{"formula": "clean m-HfO2(001)", "case": "C atom (bonded to 3 C and Ru) of intact adsorbed Ru(EtCp)2, coverage 0.95 × 10¹⁴ cm⁻²", "xc": "HSE06 ΔSCF on r2SCAN+rVV10 geometries", "remark": "its lab check passed, but had no case like this; the surface is metastable, as it has a lower form; partly dissociated, with a bond stretched by over 18%; a bond of the surface opens", "C 1s binding energy (referenced to the vacuum level of the adsorbate-free surface, calibrated to one measured line) [eV]": 290.76}
{"formula": "bare In0.5Ga0.5As(110)", "case": "C atom (bonded to 3 H and Si; one of 2 alike) of intact adsorbed SiMe2(NMe2)2, coverage 0.69 per nm²", "xc": "r2SCAN ΔSCF on r2SCAN+rVV10 geometries", "remark": "its lab check passed, but had no case like this; the alloy is an ordered stand-in", "C 1s binding energy (referenced to the vacuum level of the adsorbate-free surface, calibrated to one measured line) [eV]": 289.44}
{"formula": "hydroxylated α-Al2O3(0001) (15.3 bridging OH/nm²)", "case": "C atom (in C12H29N3Ta; bonded to 3 H and C; one of 7 alike) of the adsorbed product of the step O-H* + Ta(NtBu)(NEt2)3 → O-Ta(NtBu)(NEt2)2* + HNEt2, coverage 0.73 × 10¹⁴ cm⁻²", "xc": "HSE06 ΔSCF on r2SCAN+rVV10 geometries", "remark": "its lab check passed, but had no case like this; the product may have lower forms", "C 1s binding energy (referenced to the vacuum level of the adsorbate-free surface, calibrated to one measured line) [eV]": 288.72}
{"formula": "bare hexagonal La2O3(0001) surface", "case": "C atom (in C5H7O2; bonded to H and 2 C) of reacted acetylacetone (enol) (split into C5H7O2 (on La) and H (on O)), coverage 0.83 × 10¹⁴ cm⁻²", "xc": "r2SCAN ΔSCF on r2SCAN+rVV10 geometries", "remark": "its lab check passed, but had no case like this; other products may be lower; a little less sure, as it converged slowly", "C 1s binding energy (referenced to the vacuum level of the adsorbate-free surface, calibrated to one measured line) [eV]": 289.04}
{"formula": "Si(100)-(2×1) slab with one OH at the same end of every dimer in a row and one H at the opposite end", "case": "C atom (in C16H41HfN4; bonded to 2 H, N and C; one of 8 alike) of reacted Hf(NEt2)4 (turned into C16H41HfN4 (with H from the slab, on O)), coverage 0.42 × 10¹⁴ cm⁻²", "xc": "r2SCAN ΔSCF on r2SCAN+rVV10 geometries", "remark": "its lab check passed, but had no case like this; the surface is metastable, as it has a lower form; other products may be lower", "C 1s binding energy (referenced to the vacuum level of the adsorbate-free surface, calibrated to one measured line) [eV]": 289.97}
{"formula": "adsorbate-free Rh (111) facet", "case": "C atom (in C5H7O2; bonded to 3 H and C; one of 2 alike) of the adsorbed product of the step Cu(acac)2 → Cu(acac)* + acac*, coverage 1.01 × 10¹⁴ cm⁻²", "xc": "PBEsol ΔSCF on r2SCAN+rVV10 geometries", "remark": "its lab check passed, but had no case like this; the product may have lower forms", "C 1s BE (vs. EF, one-point calibration to experiment) [eV]": 284.05}
{"formula": "monoclinic ZrO2(-111) hydroxylated to 4.5 bridged OH groups/nm²", "case": "C atom (in C7H12NZr; bonded to 3 H and N; one of 2 alike) of the adsorbed product of the step O-Zr(C5H5)(NMe2)2* → O-ZrH(C5H5)(NMe2)* + MeN=CH2 (earlier: ZrCp(NMe2)3 binds at O-H and loses NMe2 as HNMe2), coverage 0.75 × 10¹⁴ cm⁻²", "xc": "HSE06 ΔSCF on r2SCAN+rVV10 geometries", "remark": "its lab check passed, but had no case like this; the product may have lower forms", "C 1s binding energy (referenced to the vacuum level of the adsorbate-free surface, calibrated to one measured line) [eV]": 290.10}
{"formula": "bare Mo(110)", "case": "C atom (bonded to 3 H and Si) of intact adsorbed SiMeCl3, coverage 0.89 per nm²", "xc": "r2SCAN ΔSCF on r2SCAN+rVV10 geometries", "remark": "its lab check passed, but had no case like this; at best metastable, as a reacted form is lower", "C 1s BE (vs. EF, one-point calibration to experiment) [eV]": 285.03}
{"formula": "bare Co(0001)", "case": "C atom (in C2H6Al; bonded to 3 H and Al; C-Al 1.95 Å) of the adsorbed product of the step AlHMe2 → AlMe2* + H*, coverage 1.19 per nm²", "xc": "RPBE ΔSCF on r2SCAN+rVV10 geometries", "remark": "its lab check passed, but had no case like this; the product may have lower forms", "C 1s BE (vs. EF, one-point calibration to experiment) [eV]": 283.30}
{"formula": "bare θ-TaN(0001), ending in Ta", "case": "C atom (in C2H5O; bonded to 2 H, O and C) of reacted EtOH (split into C2H5O (on Ta) and H (on Ta)), coverage 1.12 × 10¹⁴ cm⁻²", "xc": "PBEsol ΔSCF on r2SCAN+rVV10 geometries", "remark": "its lab check passed, but had no case like this; the surface is metastable, as it has a lower form; other products may be lower", "C 1s BE (vs. EF, one-point calibration to experiment) [eV]": 286.45}
{"formula": "hydroxylated MgO(111) surface with 13.1 bridging OH groups per nm²", "case": "C atom (bonded to 3 H and N; C-N 1.45 Å; one of 6 alike) of intact adsorbed Hf(NMe2)4, coverage 1.09 × 10¹⁴ cm⁻²", "xc": "r2SCAN ΔSCF on r2SCAN+rVV10 geometries", "remark": "its lab check passed, but had no case like this", "C 1s binding energy (referenced to the vacuum level of the adsorbate-free surface, calibrated to one measured line) [eV]": 289.06}
{"formula": "Ru(0001), with a full layer of H in fcc hollows", "case": "C atom (bonded to F, and to 3 Ru of the surface) of intact adsorbed CF, coverage 0.99 per nm²", "xc": "r2SCAN ΔSCF on r2SCAN+rVV10 geometries", "remark": "its lab check passed, but had no case like this; at best metastable, as a reacted form is lower; a bond of the surface opens", "C 1s BE (vs. EF, one-point calibration to experiment) [eV]": 284.97}
{"formula": "bare Ge(100) p(2×2) surface with tilted dimers", "case": "C atom (bonded to H, 2 C and Ru; C-C 1.42 to 1.44 Å, C-Ru 2.20 Å; one of 4 alike) of intact adsorbed Ru(EtCp)2, coverage 0.78 × 10¹⁴ cm⁻²", "xc": "PBEsol ΔSCF on r2SCAN+rVV10 geometries", "remark": "its lab check passed, but had no case like this; partly dissociated, with a bond stretched by over 18%", "C 1s binding energy (referenced to the vacuum level of the adsorbate-free surface, calibrated to one measured line) [eV]": 289.89}
{"formula": "NH2/H-terminated AlN(10-10) (one NH2 on each top-layer Al, one H on each top-layer N)", "case": "C atom (in C5H5Mg; bonded to H, 2 C and Mg; one of 3 alike) of the adsorbed product of the step N-H* + MgCp2 → N-Mg(C5H5)* + CpH, coverage 1.08 × 10¹⁴ cm⁻²", "xc": "HSE06 ΔSCF on r2SCAN+rVV10 geometries", "remark": "its lab check passed, but had no case like this; the product may have lower forms", "C 1s binding energy (referenced to the vacuum level of the adsorbate-free surface, calibrated to one measured line) [eV]": 288.57}
{"formula": "α-cristobalite SiO2(101) slab terminated by 2.4 Me3SiO and 2.4 OH groups per nm² of surface", "case": "C atom (in a molecule with no bond to the surface; bonded to 3 H and C; one of 4 alike) of intact adsorbed Hf(NEtMe)4, coverage 0.61 × 10¹⁴ cm⁻²", "xc": "PBEsol ΔSCF on r2SCAN+rVV10 geometries", "remark": "its lab check passed, but had no case like this; one of several forms of this termination", "C 1s binding energy (referenced to the vacuum level of the adsorbate-free surface, calibrated to one measured line) [eV]": 289.28}
{"formula": "OH/H-terminated GaN(10-10) (one OH on each top-layer Ga, one H on each top-layer N)", "case": "C atom (in C3H9Si; bonded to 3 H and Si; one of 3 alike) of reacted SiMe3Cl (split into C3H10OSi (with OH from the slab, with no bond to the surface) and Cl (on Ga)), coverage 1.01 × 10¹⁴ cm⁻²", "xc": "HSE06 ΔSCF on r2SCAN+rVV10 geometries", "remark": "its lab check passed, but had no case like this; other products may be lower", "C 1s binding energy (referenced to the vacuum level of the adsorbate-free surface, calibrated to one measured line) [eV]": 288.84}
{"formula": "bare W(110)", "case": "C atom (bonded to H, 2 C and Ru, and to W of the surface) of intact adsorbed (2,4-dimethylpentadienyl)(ethylcyclopentadienyl)ruthenium, coverage 0.88 per nm²", "xc": "r2SCAN ΔSCF on r2SCAN+rVV10 geometries", "remark": "its lab check passed, but had no case like this; partly dissociated, with a bond stretched by over 18%", "C 1s BE (vs. EF, one-point calibration to experiment) [eV]": 284.81}
{"formula": "uncovered (111) face of In2O3 in its bixbyite form", "case": "C atom (bonded to 3 H and C; 2.3 Å above the adsorbate-free surface's top heavy atom; one of 3 alike) of intact adsorbed Hf(NEtMe)4, coverage 0.56 × 10¹⁴ cm⁻²", "xc": "r2SCAN ΔSCF on r2SCAN+rVV10 geometries", "remark": "its lab check passed, but had no case like this", "C 1s binding energy (referenced to the vacuum level of the adsorbate-free surface, calibrated to one measured line) [eV]": 289.88}
{"formula": "adsorbate-free Al (111) facet", "case": "C atom (in CH3; bonded to 3 H, and to Al of the surface) of the adsorbed product of the step GaMe3 → GaMe2* + Me*, coverage 0.91 × 10¹⁴ cm⁻²", "xc": "RPBE ΔSCF on r2SCAN+rVV10 geometries", "remark": "its lab check passed, but had no case like this; the product may have lower forms", "C 1s BE (vs. EF, one-point calibration to experiment) [eV]": 283.14}
{"formula": "hydroxylated w-ZnO(0001) with a bridging OH coverage of 5.6 nm⁻²", "case": "C atom (bonded to O and 2 C) of intact adsorbed acetylacetone (enol), coverage 0.92 × 10¹⁴ cm⁻²", "xc": "HSE06 ΔSCF on r2SCAN+rVV10 geometries", "remark": "the slab has an unscreened polarization field; the slab's own field lowers the top's lines by roughly 0.2 eV against the substrate's; at best metastable, as a reacted form is lower; a bond of the surface opens; less sure, as electrons probably drifted into a level that the hole pulls down", "C 1s binding energy (referenced to the vacuum level of the adsorbate-free surface, calibrated to one measured line) [eV]": 290.17}
{"formula": "bare diamond(100), with symmetric dimers (2×1)", "case": "surface C atom (bonded to 3 C, and to S of the adsorbate; 0.1 Å above the adsorbate-free surface's top heavy atom) beside reacted EtSH (split into C2H5S (on C) and H (on C)), coverage 0.99 per nm²", "xc": "HSE06 ΔSCF on r2SCAN+rVV10 geometries", "remark": "its lab check passed, but had no case like this; other products may be lower", "C 1s binding energy (referenced to the vacuum level of the adsorbate-free surface, calibrated to one measured line) [eV]": 291.13, "ΔEB(C 1s) relative to the substrate line [eV]": 0.13}
{"formula": "Cu2O(111) (clean surface)", "case": "C atom (bonded to H, 2 C and Hf; one of 5 alike) of intact adsorbed HfCp(NMe2)3, coverage 0.81 × 10¹⁴ cm⁻²", "xc": "PBEsol ΔSCF on r2SCAN+rVV10 geometries", "remark": "its lab check passed, but had no case like this; another termination may be more stable; the surface is metastable, as it has a lower form; partly dissociated, with a bond stretched by over 18%; less sure, as electrons probably drifted into a level that the hole pulls down", "C 1s binding energy (referenced to the vacuum level of the adsorbate-free surface, calibrated to one measured line) [eV]": 290.25}
{"formula": "amorphous Si3N4 with areal densities of 4.3 × 10¹⁴ NH2/cm² and 4.3 × 10¹⁴ NH/cm²", "case": "C atom (in a molecule with no bond to the surface; bonded to 3 H and N; one of 2 alike) of intact adsorbed SiMe3(NMe2), coverage 0.86 × 10¹⁴ cm⁻²", "xc": "PBEsol ΔSCF on r2SCAN+rVV10 geometries", "remark": "its lab check passed, but had no case like this; one small patch, and a learned potential made the glass; the surface is metastable, as it has a lower form", "C 1s binding energy (referenced to the vacuum level of the adsorbate-free surface, calibrated to one measured line) [eV]": 290.14}
{"formula": "adsorbate-free Au (111) facet", "case": "C atom (in C2H6Al; bonded to 3 H and Al; one of 2 alike) of the adsorbed product of the step AlMe3 → AlMe2* + Me*, coverage 0.86 × 10¹⁴ cm⁻²", "xc": "RPBE ΔSCF on r2SCAN+rVV10 geometries", "remark": "its lab check passed, but had no case like this; the real surface's full reconstruction is left out; the product may have lower forms", "C 1s BE (vs. EF, one-point calibration to experiment) [eV]": 282.87}